DFT results

Sr3WN3(11-20) surface (space group P63/m) by r²SCAN → work function 1.68 eV
Pd5B(151) surface (space group C2/m) by r²SCAN → work function 5.04 eV
gamma′-tetrairon mononitride(310) surface by r²SCAN → work function 4.08 eV
DyTaN2(011) surface (space group Pnma) by r²SCAN → work function 2.45 eV
SrCu3As2(201) surface (space group C2/m) by r²SCAN → work function 3.82 eV
Ni2MnSi(110) surface (space group Fm-3m) by r²SCAN → work function 4.64 eV
HfCrB4(10-13) surface (space group P6/mmm) by r²SCAN → work function 4.42 eV
TiMoN2 (space group P63/mmc), (10-12) surface by r²SCAN → work function 4.18 eV
Sr2Ga (space group Pnma), (100) surface by PBEsol → work function 2.41 eV
NbSiAs(001) surface (space group P4/nmm) by r²SCAN → work function 5.16 eV
Ca2Au6Si3(11-20) surface (space group R-3c) by r²SCAN → work function 3.22 eV
Y10Ge3Bi3(10-12) surface (space group P-62m) by r²SCAN → work function 3.32 eV
HfMn6Ge6(10-11) surface (space group P6/mmm) by r²SCAN → work function 4.58 eV
Zr2NiCu(20-1) surface (space group P21/m), non-spin-polarized by r²SCAN → work function 3.58 eV
YSc2S4 (space group Cmmm), (010) surface by r²SCAN → work function 3.68 eV
Sc3TlB(210) surface (space group Pm-3m) by r²SCAN → work function 3.22 eV
Ta3B2(301) surface (space group P4/mbm) by r²SCAN → work function 4.18 eV
Pt3ZnB(130) surface (space group Cmcm) by r²SCAN → work function 5.20 eV
SrPtIn (space group Pnma), (101) surface by r²SCAN+rVV10 → work function 2.74 eV
Ca2Ir3Al9(100) surface (space group Cmcm) by r²SCAN → work function 3.82 eV
MnCu(101) surface (space group P4/mmm) by r²SCAN → work function 4.25 eV
ScFeCo2(110) surface (space group Fm-3m) by r²SCAN → work function 4.26 eV
DyPt8P2(111) surface (space group C2/m) by r²SCAN → work function 4.78 eV
HfCo2Si2(105) surface (space group I4/mmm), non-spin-polarized by r²SCAN → work function 4.22 eV
Fe5Al6(001) surface (space group Immm) by r²SCAN+rVV10 → work function 4.47 eV
UAl(021) surface (space group Cmcm) by r²SCAN → work function 3.85 eV
Sc2MgO(10-14) surface (space group R-3m) by r²SCAN → work function 3.32 eV
Nb2CAs MAX phase(10-12) surface by r²SCAN → work function 3.52 eV
YMg4Pd (space group Pmma), (012) surface by r²SCAN → work function 3.61 eV
SrPdPtAs2(30-2) surface (space group P21/c) by r²SCAN+rVV10 → work function 3.94 eV
KSrCu2Te4(100) surface (space group I4mm) by r²SCAN+rVV10 → work function 4.31 eV
Mn2Pd5Sn (space group Pbam), (100) surface by r²SCAN+rVV10 → work function 4.37 eV